First-principles data

hydroxylated alpha-phase Al2O3 (0001) with 15.3 × 10¹⁴ bridging OH groups per cm², C atom (in C5O5W; bonded to O and W; C-O 1.15 Å, C-W 2.04 Å; one of 4 alike) of the adsorbed product of the step W(CO)6 → W(CO)5* + CO, adsorption density 0.73 nm⁻² by r2SCAN on r2SCAN+rVV10 geometries (remark: the product may have lower forms) => net Bader charge of the carbon atom in the ground state 0.84 e, atoms-in-molecules (AIM) charge on C with the core vacancy present and its charge counted 0.29 e, increase in the adsorbate's Bader electron population with the core hole (an overestimate of the charge transfer) 0.14, spread of the C 1s initial-state shifts across like atoms (highest minus lowest) 0.11 eV
amino-functionalized (001) facet of monoclinic-phase HfO2, carrying 3.8 NH2 bridges and 3.8 OH bridges per nm², surface Hf atom (bonded to 5 O and N, and to Cl of the adsorbate; 1.3 Å below the adsorbate-free surface's top heavy atom) beside intact adsorbed Cl2, adsorption density 0.95 nm⁻² by r2SCAN+rVV10 (remark: the surface is metastable, as it has a lower form; at best metastable, as a reacted form is lower; a bond of the surface opens) => shortest Hf–O bond length 1.99 Å, maximum Hf–O bond length 2.23 Å, length of the Hf–N bond 2.26 Å, bond length between surface Hf and adsorbate Cl 2.70 Å
CoSi2 (#225), solute Fe atoms, element-rich limits at μ_i = μ_i(pure element) or where a vacancy formation energy reaches zero, other compounds neglected by RPBE on r2SCAN geometries (remark: the same calculation in r2SCAN missed its lab check; this route is in doubt) => equilibrium activation energy for diffusion by the Co vacancy mechanism, relative to its most stable site (Co-rich limit) 5.31 eV, Q (V_Co mechanism, equilibrium, Si-rich, from the most stable site) 2.83 eV
GaN(10-10), with one NH2 on each top Ga and one H on each top N, surface N atom (bonded to 2 H, and to C of the adsorbate; accepting an H bond from N, donating an H bond to N; 0.9 Å above the adsorbate-free surface's top heavy atom) beside reacted CO (turned into CH2NO (with NH2 from the slab, on Ga)), coverage 1.01 per nm² by r2SCAN on r2SCAN+rVV10 geometries (remark: other products may be lower) => net Bader charge of the nitrogen atom in the ground state -1.36 e, atoms-in-molecules (AIM) charge on N with the core vacancy present and its charge counted -1.31 e
the gas-phase dissociative electron attachment e⁻ + Ta(SiH3)Cl4 → TaCl4 + SiH3⁻ by CCSD(T)//ωB97X-D3(BJ) (remark: not checked against measurements) => thermodynamic threshold energy at 0 K 0.54 eV
reaction Hf(MeCp)2(NH2)* → Hf(MeCp)2* + NH2* on Hf/N-terminated HfN(100) by rev-vdW-DF2 (remark: this method puts whole depositions too far uphill) => reaction energy for separately adsorbed reactants and products 0.46 eV
HCOOH* dissociation to CHOH* + O* on C6H6/Mo(321) with 1.2 C6H6 species/nm², lateral cell area: 1.67 nm² by rev-vdW-DF2 (remark: this method missed its lab check on clean surfaces' barriers; the clean surface's cell may differ in width) => transition-state energy relative to that on the clean surface, both referenced to the gas phase 0.02 eV
monolayer of NbOBr2 isostructural with NbOI2, under -1% biaxial strain, homogeneous polarization switching with fixed lattice constants by DFT-PBEsol (remark: not checked against measurements) => switching energy barrier 1.31 meV per 8-atom cell
AlN, Sc-N pair (Sc_Al–N_i), charge +1, spin 1, about Cs symmetry, nucleus: Al with 4 N at 1.86 to 1.94 Å, 4.41 Å from the atom with the most spin by hybrid DFT (HSE06) => ²⁷Al C_Q -4.46 MHz, EFG asymmetry (V_xx − V_yy)/V_zz 0.73, atomic spin population (Voronoi partitioning) 0.003 electrons, s-projected spin magnetization within the atom's PAW sphere 0.001 electrons, integrated p spin density inside the atomic PAW sphere 0.001 electrons, atomic d spin population ρ_d (PAW sphere) 0.001 electrons
substrate-free SnO2 film (tetragonal rutile, P42/mnm) with (110) orientation and 4 layers of cations, 2 by 1 cell, top and bottom faces each with 2 × (peroxidic O added) per 43 Å² cell by r2SCAN+rVV10 (remark: not checked against measurements; the k-mesh can miss a band edge) => electron affinity (EA) based on the bulk conduction band edge, averaged over the top and bottom surfaces 6.76 eV
an α-In2Se3-type monolayer of AlInSe3 (Se-Al-Se-In-Se from the bottom), the polar form is the one with its fourfold metal below, lowest form kept from a search in a 2×2 cell, on the polar form's lattice, space group Cm by r2SCAN+rVV10 (remark: not checked against measurements; only roughly relaxed, and may have returned to the polar or another known form) => energy measured from that of the polar configuration 65.00 meV per 5-atom cell, magnitude of the electrostatic potential step across it 0.07 V, vertical centre-to-centre distance between the highest and lowest atoms 6.97 Å
gaseous SnCl3(hfac), name: trichloro(hexafluoroacetylacetonato)tin by ωB97M-V//ωB97X-D3(BJ) => cation relaxation energy (E_relaxed − E_neutral geometry) -0.72 eV, E(anion//anion) − E(anion//neutral) -0.67 eV
an O vacancy near the interface of amorphous Al2O3 on bixbyite In2O3(001), 4.1 Å into the amorphous Al2O3 from interface 2, at a site bonded to 3 Al by HISS (remark: one site in one model; shallow levels aren't counted; a nearby site is lower; a lower state of another sort isn't counted; a lower structure may be missing) => energetically favoured charge state throughout the energy gap of In2O3 in the bixbyite structure 2 e
Cl-modified Al(111) (1.2 Cl nm⁻² added to the bare surface), recoil ejection of Cl from the surface, primary knock-on atom Cl in the topmost position, 1 Cl–Al bond to the slab, directed along the normal toward vacuum, 0.83 nm² cell, 0 K by r2SCAN molecular dynamics (remark: this method missed its lab check on differences between elements' cohesive energies; the fragment may still share charge with the slab where its flight was stopped) => minimum recoil kinetic energy needed to escape the surface 4.58 eV, threshold recoil energy normalized to the frozen-atom removal energy 1.29
amorphous indium gallium zinc oxide with an atomic ratio of In:Ga:Zn = 1:3:2, In atom (with a share of the trapped electrons; neighbours O at 2.20, 2.23, 2.25 and 2.27 Å; nearest metal Ga at 2.69 Å; 4.38 Å from the defect) at interstitial H (charge -1; as a hydroxyl; nearest metals Ga at 2.4 Å, Ga at 2.7 Å, Ga at 2.7 Å, Zn at 2.7 Å and Zn at 2.7 Å) by LAK ΔSCF on r2SCAN geometries (remark: not checked against measurements; a learned potential made the glass; metals trap two of the electrons, and in HSE06 such forms are almost never as stable as charge +1; includes a lasting rearrangement of the glass; without the cell's charged background, about 0.2 eV higher per unit of positive charge) => ΔBE(In 3d) relative to the In mean in the defect-free film 0.02 eV
amorphous Ga2O3, O atom (bonded to 3 Ga; to 2 Ga without the defect; 3.09 Å from the defect) at interstitial H (charge -1; as a hydroxyl; nearest metals Ga at 2.4 Å, Ga at 2.5 Å, Ga at 2.8 Å, Ga at 3.0 Å and Ga at 3.0 Å) by HSE06 on r2SCAN geometries (remark: such values missed their lab check; a learned potential made the glass; metals trap two of the electrons; includes a lasting rearrangement of the glass) => C_Q(¹⁷O) 6.52 MHz